Simulation summary

[r2SCAN molecular dynamics] clean Ge(100)-p(2×2) buckled-dimer surface after addition of 4.7 HF per nm², recoil ejection of H from the surface, H atom 0.16 Å below the topmost atom, with 1 H-Ge bond to the surface, 3.387 eV recoil along the outward surface normal, 1.28 nm² cell, 0 K, single trajectory: H rise (t = 2.25 fs) = 0.53 Å, H rise (t = 5.37 fs) = 1.05 Å, H rise (t = 10.31 fs) = 1.57 Å, H rise (t = 16.32 fs) = 2.00 Å